* clean ruthenium (10-10) surface, reaction MoF6 → MoF5* + F*, 0.92 nm² cell, gas at 10 Pa: transition-state theory on optB88-vdW//r²SCAN+rVV10 (remark: r2SCAN+rVV10 missed its lab check on sticking probabilities; its electronic state is in doubt; r2SCAN+rVV10's magnetism here may be an artefact) log10 of the net turnover frequency in s⁻¹ at 150 °C, neglecting competing reactions 4.2, log10 of the net turnover frequency in s⁻¹ at 250 °C, neglecting competing reactions 4.2, log10 of the net turnover frequency in s⁻¹ at 350 °C, neglecting competing reactions 4.1, log10 of the net turnover frequency in s⁻¹ at 450 °C, neglecting competing reactions 3.9
* amorphous HfO2 with 6.7 OH per nm², reaction O-H* + HfCp(OMe)3 → O-Hf(C5H5)(OMe)2* + MeOH (HfCp(OMe)3 = (cyclopentadienyl)trimethoxohafnium) at a full inhibitor layer of (dimethylamino)trimethylsilane (bound by SiMe3(NMe2) + H* → SiC3H9* + C2H7N; 2.5 per nm²), less one molecule per cell,, 1.19 nm² cell, gas at 10 Pa: transition-state theory on HSE06-D3(BJ)//r²SCAN+rVV10 (remark: not checked against measurements; one patch of a glass that a learned potential made; with estimated vibrations) log10 of the net turnover frequency in s⁻¹ at 150 °C, neglecting competing reactions 1.9, log10 of the net turnover frequency in s⁻¹ at 250 °C, neglecting competing reactions 1.3, log10 of the net turnover frequency in s⁻¹ at 350 °C, neglecting competing reactions 0.3
* clean tungsten (110) surface, reaction Si2Cl6 → Si(SiCl3)Cl2* + Cl* at a full inhibitor layer of butanethiol (bound by BuSH → C4H9S* + ½ H2; 6.1 per nm²), 1.48 nm² cell, gas at 10 Pa: transition-state theory on rev-vdW-DF2//r²SCAN+rVV10 (remark: not checked against measurements; from a constrained structure, not a true saddle; the final products' energy is unknown; the inhibitors move aside, over an unknown barrier; with estimated vibrations) log10 of the net turnover frequency in s⁻¹ at 250 °C, neglecting competing reactions -29.1, log10 of the net turnover frequency in s⁻¹ at 400 °C, neglecting competing reactions -22.8, log10 of the net turnover frequency in s⁻¹ at 550 °C, neglecting competing reactions -18.7
* bare Cu(111), reaction [C6H6N]* + AlCl3 → Cl* + [C6H6N]AlCl2 at a full inhibitor layer of aniline (bound by aniline → C6H6N* + ½ H2; 5.4 per nm²), less one molecule per cell,, 1.48 nm² cell, gas at 10 Pa: transition-state theory on rev-vdW-DF2//r²SCAN+rVV10 (remark: not checked against measurements; a lower path may exist; with estimated vibrations) log10 of the net turnover frequency in s⁻¹ at 150 °C, neglecting competing reactions -3.9, log10 of the net turnover frequency in s⁻¹ at 250 °C, neglecting competing reactions -3.1, log10 of the net turnover frequency in s⁻¹ at 350 °C, neglecting competing reactions -2.4
* amorphous Al2O3 with 7.2 F per nm², reaction Ru(dmbd)(CO)3 → Ru(dmbd)(CO)2* + CO (Ru(dmbd)(CO)3 = tricarbonyl(2,3-dimethylbutadiene)ruthenium), 1.11 nm² cell, gas at 10 Pa: transition-state theory on r²SCAN+rVV10 (remark: this method missed its lab check on sticking probabilities; one patch of a glass that a learned potential made; the slab has a lower form) log10 of the net turnover frequency in s⁻¹ at 150 °C, neglecting competing reactions -5.3, log10 of the net turnover frequency in s⁻¹ at 250 °C, neglecting competing reactions -4.4, log10 of the net turnover frequency in s⁻¹ at 350 °C, neglecting competing reactions -3.9, log10 of the net turnover frequency in s⁻¹ at 450 °C, neglecting competing reactions -3.4
* methyl-functionalized amorphous SiO2 (model of SiOCH) with 2.8 Si-CH3/nm² and 1.4 OH/nm², reaction O-H* + Cu(dmap)2 → O-Cu(dmap)* + Hdmap (Cu(dmap)2 = bis(1-dimethylamino-2-propoxo)copper), 1.45 nm² cell, gas at 10 Pa: transition-state theory on ωB97M-V//r²SCAN+rVV10 (remark: r2SCAN+rVV10 missed its lab check on sticking probabilities; one patch of a glass that a learned potential made; the slab may have a lower form) log10 of the net turnover frequency in s⁻¹ at 150 °C, neglecting competing reactions 3.6, log10 of the net turnover frequency in s⁻¹ at 250 °C, neglecting competing reactions 4.1, log10 of the net turnover frequency in s⁻¹ at 350 °C, neglecting competing reactions 4.0, log10 of the net turnover frequency in s⁻¹ at 450 °C, neglecting competing reactions 3.9
* native oxide of molybdenum, modeled as amorphous MoO3 with 4.1 OH per nm², reaction [C4H9S]* + Ru(tmm)(CO)3 → [C4H9S]Ru(tmm)(CO)2* + CO (Ru(tmm)(CO)3 = tricarbonyl(trimethylenemethane)ruthenium) at a full inhibitor layer of butanethiol (bound by BuSH + OH* → C4H9S* + H2O; 4.1 per nm²), 1.46 nm² cell, gas at 10 Pa: transition-state theory on rev-vdW-DF2//r²SCAN+rVV10 (remark: not checked against measurements; from a constrained structure, not a true saddle; one patch of a glass that a learned potential made; with estimated vibrations) log10 of the net turnover frequency in s⁻¹ at 150 °C, neglecting competing reactions -21.1, log10 of the net turnover frequency in s⁻¹ at 250 °C, neglecting competing reactions -17.0, log10 of the net turnover frequency in s⁻¹ at 350 °C, neglecting competing reactions -14.2
* bare (100) face of TiN, reaction MoO2Br2 → MoO2Br* + Br* at a full inhibitor layer of butanethiol (bound by BuSH → C4H9S* + ½ H2; 5.6 per nm²), 1.78 nm² cell, gas at 10 Pa: transition-state theory on rev-vdW-DF2//r²SCAN+rVV10 (remark: not checked against measurements; from a constrained structure, not a true saddle; other bonds change too; the inhibitors move aside, over an unknown barrier; the reference layer relaxed to a lower form; the top is only an upper limit; the top may be a constrained point on the way into the layer; with estimated vibrations) log10 of the net turnover frequency in s⁻¹ at 250 °C, neglecting competing reactions -14.8, log10 of the net turnover frequency in s⁻¹ at 400 °C, neglecting competing reactions -11.9
* Cu2O(100) with 5.6 bridging OH per nm² (a model of copper's native oxide), carrying the product of Mo(cht)(CO)3 → Mo(cht)(CO)2* + CO, reaction Mo(cht)(CO)2* + H2 → Mo(cht)(CO)(H2)* + CO, 1.43 nm² cell, gas at 10 Pa: transition-state theory on optB88-vdW//r²SCAN+rVV10 (remark: not checked against measurements; an unconfirmed saddle; the adsorbed and transition states count from slightly different forms of the surface; with estimated vibrations) log10 of the net turnover frequency in s⁻¹ at 150 °C, neglecting competing reactions -12.2, log10 of the net turnover frequency in s⁻¹ at 250 °C, neglecting competing reactions -8.9, log10 of the net turnover frequency in s⁻¹ at 350 °C, neglecting competing reactions -6.8, log10 of the net turnover frequency in s⁻¹ at 450 °C, neglecting competing reactions -5.2
* OH/H-terminated Si(100)-(2×1) (one of each per dimer, all OH on the same side of the dimer row), reaction O-[C3H9Si]* + MoCl5 → O-MoCl4* + [C3H9Si]Cl at a full inhibitor layer of (dimethylamino)trimethylsilane (bound by SiMe3(NMe2) + H* → SiC3H9* + C2H7N; 3.4 per nm²), less one molecule per cell,, 1.18 nm² cell, gas at 10 Pa: transition-state theory on optB88-vdW//r²SCAN+rVV10 (remark: not checked against measurements; an electron may have moved between the precursor and the surface; an unconfirmed saddle; its electronic state is in doubt; with estimated vibrations) log10 of the net turnover frequency in s⁻¹ at 250 °C, neglecting competing reactions -9.3, log10 of the net turnover frequency in s⁻¹ at 400 °C, neglecting competing reactions -7.5, log10 of the net turnover frequency in s⁻¹ at 550 °C, neglecting competing reactions -6.3
* clean molybdenum (110) surface, reaction Hf(MeCp)2Me2 → Hf(MeCp)2Me* + Me* (Hf(MeCp)2Me2 = dimethylbis(methylcyclopentadienyl)hafnium), 1.12 nm² cell, gas at 10 Pa: transition-state theory on rev-vdW-DF2//r²SCAN+rVV10 (remark: this method missed its lab check on sticking probabilities; crowded by its periodic images; from a constrained structure, not a true saddle; other bonds change too; the adsorbed molecule has a nearly broken bond; the product can fall back, so it assumes a further step that takes 1 s; with estimated vibrations) log10 of the net turnover frequency in s⁻¹ at 150 °C, neglecting competing reactions 2.9, log10 of the net turnover frequency in s⁻¹ at 250 °C, neglecting competing reactions 3.5, log10 of the net turnover frequency in s⁻¹ at 350 °C, neglecting competing reactions 3.1, log10 of the net turnover frequency in s⁻¹ at 450 °C, neglecting competing reactions 2.4